polar Pca2₁ phase of Hf$_{0.5}$Zr$_{0.5}$O$_{2}$ with 6.25 cat.% Cr and compensating vacancies on 1.56% of O sites, cell and ions relaxed to zero stress, single Hf$_{15}$Zr$_{15}$Cr$_{2}$O$_{63}$ SQS cell, single-domain state, 1 along the long axis, 3 along P measured from the fluorite phase by DFT-PBEsol (remark: not checked against measurements) => C44 81 GPa, C55 73 GPa, C66 117 GPa
polar Pca2₁ phase of ZrO$_{2}$ with 3.12 cat.% Zn and compensating vacancies on 1.56% of O sites, Zr$_{31}$ZnO$_{63}$ SQS (one configuration), (111) film, in-plane strain -2% biaxial, single domain, long axis labelled 1, polarization axis labelled 3 with its sense taken from the fluorite parent by DFT (LDA) (remark: not checked against measurements) => C44 81 GPa, C55 89 GPa, C66 124 GPa
polar Pca2₁ phase of Hf$_{0.5}$Zr$_{0.5}$O$_{2}$ with 6.25 cat.% Be and compensating vacancies on 3.12% of O sites, cell and ions relaxed to zero stress, single Hf$_{15}$Zr$_{15}$Be$_{2}$O$_{62}$ SQS cell, single-domain state, 1 along the long axis, 3 along P measured from the fluorite phase by DFT (LDA) (remark: not checked against measurements) => C44 72 GPa, C55 71 GPa, C66 95 GPa
polar orthorhombic (Pca21) HfO2 with Si on 3.12% of the cation sites and uncompensated vacancies on 3.12% of the O sites, stress-free, one quasi-random Hf31SiO62 cell, single domain, axis 1 the long one and 3 along the polarization as counted from fluorite by r2SCAN+rVV10 (remark: not checked against measurements) => C44 95 GPa, C55 92 GPa, C66 129 GPa
polar Pca2₁ HfO$_{2}$ with cation-site fractions of 3.12% Gd and 3.12% Ta, cell and ions relaxed to zero stress, single Hf$_{30}$GdTaO$_{64}$ SQS cell, single-domain state, 1 along the long axis, 3 along P measured from the fluorite phase by DFT-r2SCAN (remark: not checked against measurements) => C44 95 GPa, C55 90 GPa, C66 134 GPa
polar orthorhombic (Pca21) Hf0.75Zr0.25O2 with La on 12.5% of the cation sites and compensating vacancies on 3.12% of the O sites, stress-free, one quasi-random Hf21Zr7La4O62 cell, single domain, axis 1 the long one and 3 along the polarization as counted from fluorite by DFT (LDA) (remark: not checked against measurements) => C44 75 GPa, C55 66 GPa, C66 84 GPa
polar orthorhombic (Pca21) HfO2 with Gd on 6.25% of the cation sites and compensating vacancies on 1.56% of the O sites, stress-free, one quasi-random Hf30Gd2O63 cell, single domain, axis 1 the long one and 3 along the polarization as counted from fluorite by DFT (LDA) (remark: not checked against measurements) => C44 90 GPa, C55 88 GPa, C66 126 GPa
polar Pca2₁ phase of Hf$_{0.5}$Zr$_{0.5}$O$_{2}$ with 3.12 cat.% Pb and compensating vacancies on 1.56% of O sites, cell and ions relaxed to zero stress, single Zr$_{16}$Hf$_{15}$PbO$_{63}$ SQS cell, single-domain state, 1 along the long axis, 3 along P measured from the fluorite phase by DFT-PBEsol (remark: not checked against measurements) => C44 83 GPa, C55 82 GPa, C66 114 GPa